Calculated properties

A Ge_Sn center in tetragonal Mg₆GaSn intermetallic (P4/mmm, #123) (1 out of 8) was studied in DFT-PBEsol, where its density of states within about 0.4 eV of the Fermi level equals 0.368 states/eV per atom. A V_Pd× center (site 3 of 4) in tetragonal CrPd₉Cu₂ intermetallic (P4/mmm, #123) (periodic cell with 48 atoms) was studied in DFT-PBEsol (remark: not the ground state), where its density of states within about 0.4 eV of the Fermi level equals 1.130 states/eV per atom, its spin polarisation near the Fermi level equals 21.81 %, its net spin moment of the cell equals 11.01 μB and its largest spin moment on one atom equals 2.736 μB.